Calculated properties

ordered Ga0.125Al0.875As in Pmm2 by r2SCAN (remark: doubtful) => average electron effective mass 0.34 mₑ
MgYSn2 in I-42m, neutral Sn vacancy (10-fold site), 32-atom cell by r2SCAN => DOS within ~0.4 eV of EF 0.333 states/eV per atom